Computed values

CoRu3B6 (P3m1, #156), spin-orbit: if heavy | DFT (r2SCAN) | r2SCAN logarithmically averaged phonon energy ħω_log, with the spin-orbit coupling correction if any: 16.2 meV | λ_ep⟨(ħω)²⟩ in r²SCAN, including any correction for spin–orbit coupling: 237 meV²
TiAl7 (P4/mmm, #123), spin-orbit: if heavy | DFT (r2SCAN) | r2SCAN logarithmically averaged phonon energy ħω_log, with the spin-orbit coupling correction if any: 23.8 meV | London magnetic penetration depth of the defect-free crystal (r2SCAN plus any SOC correction): 42 nm | r2SCAN superconducting coherence length in the clean limit, including any spin-orbit correction: 127 nm | superconducting gap variation across the Fermi surface (r2SCAN, SOC-corrected where applicable): 56 % | λ_ep⟨(ħω)²⟩ in r²SCAN, including any correction for spin–orbit coupling: 469 meV²
Sc2Mo2C3 (C2/m, #12), spin-orbit: if heavy | DFT (r2SCAN) | r2SCAN logarithmically averaged phonon energy ħω_log, with the spin-orbit coupling correction if any: 33.3 meV | λ_ep⟨(ħω)²⟩ in r²SCAN, including any correction for spin–orbit coupling: 623 meV²
YZr3MoTc7 (P3m1, #156), spin-orbit: if heavy | DFT (r2SCAN) | r2SCAN logarithmically averaged phonon energy ħω_log, with the spin-orbit coupling correction if any: 10.3 meV | London magnetic penetration depth of the defect-free crystal (r2SCAN plus any SOC correction): 88 nm | ξ_0 (clean limit): 10 nm | superconducting gap variation across the Fermi surface (r2SCAN, SOC-corrected where applicable): 23 % | λ_ep⟨(ħω)²⟩ in r²SCAN, including any correction for spin–orbit coupling: 315 meV²
CaMgB4 (P6/mmm, #191), spin-orbit: if heavy | DFT (r2SCAN) | r2SCAN logarithmically averaged phonon energy ħω_log, with the spin-orbit coupling correction if any: 50.1 meV | London magnetic penetration depth of the defect-free crystal (r2SCAN plus any SOC correction): 49 nm | r2SCAN superconducting coherence length in the clean limit, including any spin-orbit correction: 23 nm | superconducting gap variation across the Fermi surface (r2SCAN, SOC-corrected where applicable): 195 % | λ_ep⟨(ħω)²⟩ in r²SCAN, including any correction for spin–orbit coupling: 2419 meV²
NaC6 (Immm, #71), spin-orbit: if heavy | DFT (r2SCAN) | r2SCAN logarithmically averaged phonon energy ħω_log, with the spin-orbit coupling correction if any: 63.9 meV | London magnetic penetration depth of the defect-free crystal (r2SCAN plus any SOC correction): 50 nm | r2SCAN superconducting coherence length in the clean limit, including any spin-orbit correction: 19 nm | superconducting gap variation across the Fermi surface (r2SCAN, SOC-corrected where applicable): 67 % | λ_ep⟨(ħω)²⟩ in r²SCAN, including any correction for spin–orbit coupling: 8485 meV²
In2AlS4 (Fd-3m, #227), spin-orbit: if heavy | DFT (r2SCAN) | r2SCAN logarithmically averaged phonon energy ħω_log, with the spin-orbit coupling correction if any: 16.2 meV | London magnetic penetration depth of the defect-free crystal (r2SCAN plus any SOC correction): 63 nm | r2SCAN superconducting coherence length in the clean limit, including any spin-orbit correction: 2714 nm | λ_ep⟨(ħω)²⟩ in r²SCAN, including any correction for spin–orbit coupling: 214 meV²
K3La2AsS2 (R-3m, #166), spin-orbit: if heavy | DFT (r2SCAN) | r2SCAN logarithmically averaged phonon energy ħω_log, with the spin-orbit coupling correction if any: 13.2 meV | λ⟨ω²⟩: 47 meV²
Ti8N7 (Fm-3m, #225), spin-orbit: if heavy | DFT (r2SCAN) | r2SCAN logarithmically averaged phonon energy ħω_log, with the spin-orbit coupling correction if any: 34.2 meV | London magnetic penetration depth of the defect-free crystal (r2SCAN plus any SOC correction): 65 nm | r2SCAN superconducting coherence length in the clean limit, including any spin-orbit correction: 10 nm | superconducting gap variation across the Fermi surface (r2SCAN, SOC-corrected where applicable): 47 % | λ_ep⟨(ħω)²⟩ in r²SCAN, including any correction for spin–orbit coupling: 1706 meV²
BaTiNb2N4 (P4/nmm, #129), spin-orbit: if heavy | DFT (r2SCAN) | r2SCAN logarithmically averaged phonon energy ħω_log, with the spin-orbit coupling correction if any: 21.1 meV | London magnetic penetration depth of the defect-free crystal (r2SCAN plus any SOC correction): 60 nm | r2SCAN superconducting coherence length in the clean limit, including any spin-orbit correction: 132 nm | superconducting gap variation across the Fermi surface (r2SCAN, SOC-corrected where applicable): 98 % | λ_ep⟨(ħω)²⟩ in r²SCAN, including any correction for spin–orbit coupling: 709 meV² | clean-limit depairing current density: 21 MA/cm²
Sc8CO7 (Fm-3m, #225), spin-orbit: if heavy | DFT (r2SCAN) | r2SCAN logarithmically averaged phonon energy ħω_log, with the spin-orbit coupling correction if any: 34.7 meV | London magnetic penetration depth of the defect-free crystal (r2SCAN plus any SOC correction): 55 nm | r2SCAN superconducting coherence length in the clean limit, including any spin-orbit correction: 73 nm | superconducting gap variation across the Fermi surface (r2SCAN, SOC-corrected where applicable): 42 % | λ_ep⟨(ħω)²⟩ in r²SCAN, including any correction for spin–orbit coupling: 889 meV² | thermodynamic critical magnetic field at 0 K: 64 mT
YZrN2 (R-3m, #166), spin-orbit: if heavy | DFT (r2SCAN) | r2SCAN logarithmically averaged phonon energy ħω_log, with the spin-orbit coupling correction if any: 37.5 meV | London magnetic penetration depth of the defect-free crystal (r2SCAN plus any SOC correction): 39 nm | r2SCAN superconducting coherence length in the clean limit, including any spin-orbit correction: 461 nm | superconducting gap variation across the Fermi surface (r2SCAN, SOC-corrected where applicable): 41 % | λ_ep⟨(ħω)²⟩ in r²SCAN, including any correction for spin–orbit coupling: 909 meV²
Sc4O3 (Cmmm), spin-orbit: if heavy | DFT (r2SCAN) | r2SCAN logarithmically averaged phonon energy ħω_log, with the spin-orbit coupling correction if any: 29.2 meV | London magnetic penetration depth of the defect-free crystal (r2SCAN plus any SOC correction): 73 nm | r2SCAN superconducting coherence length in the clean limit, including any spin-orbit correction: 32 nm | superconducting gap variation across the Fermi surface (r2SCAN, SOC-corrected where applicable): 27 % | λ_ep⟨(ħω)²⟩ in r²SCAN, including any correction for spin–orbit coupling: 776 meV² | thermodynamic critical magnetic field at 0 K: 110 mT
YRh4Cd (F-43m), spin-orbit: if heavy | DFT (r2SCAN) | r2SCAN logarithmically averaged phonon energy ħω_log, with the spin-orbit coupling correction if any: 11.9 meV | London magnetic penetration depth of the defect-free crystal (r2SCAN plus any SOC correction): 59 nm | ξ_0 (clean limit): 104 nm | superconducting gap variation across the Fermi surface (r2SCAN, SOC-corrected where applicable): 22 % | λ_ep⟨(ħω)²⟩ in r²SCAN, including any correction for spin–orbit coupling: 138 meV²
AgGaAl (F-43m, #216), spin-orbit: if heavy | DFT (r2SCAN) | r2SCAN logarithmically averaged phonon energy ħω_log, with the spin-orbit coupling correction if any: 7.6 meV | London magnetic penetration depth of the defect-free crystal (r2SCAN plus any SOC correction): 32 nm | r2SCAN superconducting coherence length in the clean limit, including any spin-orbit correction: 410 nm | superconducting gap variation across the Fermi surface (r2SCAN, SOC-corrected where applicable): 33 % | λ_ep⟨(ħω)²⟩ in r²SCAN, including any correction for spin–orbit coupling: 153 meV²
scandium monosulfide (P63/mmc, #194), spin-orbit: if heavy | DFT (r2SCAN) | r2SCAN logarithmically averaged phonon energy ħω_log, with the spin-orbit coupling correction if any: 20.7 meV | London magnetic penetration depth of the defect-free crystal (r2SCAN plus any SOC correction): 60 nm | r2SCAN superconducting coherence length in the clean limit, including any spin-orbit correction: 170 nm | superconducting gap variation across the Fermi surface (r2SCAN, SOC-corrected where applicable): 57 % | λ_ep⟨(ħω)²⟩ in r²SCAN, including any correction for spin–orbit coupling: 303 meV²